Simulation summary

When O$_{16}$SiSr$_{15}$(13$\bar{4}$1) surface (R3m, rhombohedral) is calculated with r2SCAN meta-GGA (remark: may be polar), the surface energy is 0.7 J/m².

When NaCa3RuO6 (R-3c) is calculated with HSE06 hybrid DFT, the calculated band gap is 2.8 eV.

When rock-salt lanthanum monotelluride is calculated with r2SCAN meta-GGA, the formation energy is -1.8 eV per atom. Experimentally, it has a formation enthalpy of -279.2 kJ/mol (298 K, Knudsen effusion mass spectrometry).

When B$_{20}$Er$_{3}$Ho$_{3}$Ta$_{4}$(512) surface (Cmmm, orthorhombic) is calculated with r²SCAN+rVV10, the surface energy is 2.7 J/m².

We ran r²SCAN+U+rVV10 on AgCoNi$_{2}$O$_{6}$ (C2/m, monoclinic) and found that its formation energy is -0.8 eV per atom.

When CdMgTe$_{2}$ (Pna2$_{1}$, orthorhombic) is calculated with r²SCAN+rVV10, without spin-orbit coupling, averaged at 300 K, over all directions, the mean hole mass is 1.17 mₑ.

We ran r²SCAN+rVV10 on Ba4Ti11O26 (P1) and found that its shear modulus is 64 GPa and its Young's modulus is 166 GPa.

When β-YDS is calculated with r2SCAN meta-GGA, the formation energy is -3.5 eV per atom.

When C$_{2}$Hf$_{2}$NZr (P4/nmm, tetragonal) is calculated with GGA-PBEsol, the formation energy is -1.3 eV per atom.

When Ge$_{24}$MoNaSn$_{6}$Te$_{32}$ (Cm, monoclinic) is calculated with r²SCAN+rVV10, the volume is 28 Å³ per atom.

When Ge$_{2}$Ru$_{4}$SiSn (P1, triclinic) is calculated with HSE06 hybrid DFT, the calculated band gap is 0.5 eV.

When CdHg$_{2}$S$_{4}$Zn (P$\bar{4}$, tetragonal) is calculated with r2SCAN meta-GGA, the electronic permittivity by r2SCAN is 7.53.